DFT results

| crystal | space group | system | theory | remark | V/N [A^3/atom] |
|---|---|---|---|---|---|
| HgPb4S3Se2 | I4mm | - | r²SCAN-L | - | 26.9 |
| CaLi2Na2P2 | R-3m | under uniaxial strain of -0.8% in the [1-100] direction | LDA | - | 18.3 |
| MoTiC | Cm | - | r2SCAN | - | 12.5 |
| In2Te | C2/m | - | LDA | doubtful | 28.4 |
| Be4Li4AsP3 | Imm2 | - | HSE12 | - | 14.3 |
| chalcopyrite zinc silicon diphosphide | - | biaxial ε∥ = +1.5%, (001) plane | SOGGA11 | - | 19.2 |
| Hf4AsC2S | P-6m2 | - | optB88-vdW | - | 15.4 |
| RhIrW2 | P4/mmm | - | LDA | - | 14.4 |
| SnCr3Ge2 | P6/mmm | - | r2SCAN | - | 15.8 |
| Zn3BeS2TeSe | Amm2 | - | PET-OMat-S+D3(BJ) (machine-learned potential) | - | 20.7 |
| Cu4AlGaS6 | Cm | +1.2% biaxial strain in the (001) plane | r²SCAN+D4 | - | 18.2 |
| ZnCu3W2 | P4/mmm | - | PBEsol | - | 13.1 |